Computed values

We ran rev-vdW-DF2 on neutral antisite Bi on the Pb sublattice (Bi(Pb)) in Bi2PbTe4 (R3m) (28-atom host supercell, chemical potentials taken from the elemental phases) and found that its defect formation energy is 0.5 eV. We ran PET-MAD-S 1.6 (machine-learned potential) on Cd5Zn3S4Se2Te2 (Cm) and found that its K0 is 53 GPa. When the neutral Cd vacancy (V(Cd)) (site 6 of 6) in Cd6SSe5 (P3m1) (simulation box of 36 atoms) is calculated with r²SCAN (remark: doubtful), the total spin magnetic moment of the cell is 0.469 μB and the maximum spin magnetic moment on a single atom is 0.061 μB. When Si2CGe (P3m1) is calculated with LDA, the N(E) within ~0.4 eV of EF is 0.191 states/eV per atom. We ran r²SCAN on a neutral H interstitial (H(i)) in Ge2SiC3 (Cm) (simulation box of 36 atoms) and found that its largest atomic shift in the host crystal is 0.098 Å. We ran PET-OMAD-S (machine-learned potential) on the (11-20) surface of IrAl3 (P63/mmc) (8.6 Å film) and found that its γ_surf is 1.4 J/m². We ran LDA on a (100)-oriented Hf2Si surface (I4/mcm) (slab thickness = 9.7 Å) and found that its N(E) within ~0.2 eV of EF is 0.703 states/eV per atom. We ran LDA on PtPd3Te4 (P-3m1) and found that its N(E) within ~0.2 eV of EF is 0.500 states/eV per atom. When a neutral Ac vacancy in Ba3Ac (P63/mmc) (24-atom cell, Ba-rich) is calculated with r²SCAN, the defect formation energy is 0.9 eV. We ran GGA-PBE on a (11-20)-oriented Al3GaO6 surface (R-3) (slab thickness = 4.8 Å) (remark: doubtful: it includes the strain energy of another functional's geometry) and found that its γ_surf is 1.2 J/m². When In6SbAs2P3 (P31m) is calculated with GGA-PBE, the heat of formation is -0.2 eV atom⁻¹. When Cr2CuS4 (I41/amd) is calculated with GGA-PBE, the lattice parameter along the a axis is 6.965 Å and the c lattice constant is 9.843 Å.